Calculated properties

Hf2N2AtBr [C2/c, #15]; optB86b-vdW (remark: doubtful: it includes the strain energy of another functional's geometry); energy of mixing ΔE_mix (reference states: HfNAt and HfNBr, both in space group Pmmn) -3.793 meV atom⁻¹
Hf4N4AtBr3 [Fmm2, #42]; optB88-vdW (remark: doubtful: it includes the strain energy of another functional's geometry); energy of mixing ΔE_mix (reference states: HfNAt and HfNBr, both in space group Pmmn) -1.355 meV atom⁻¹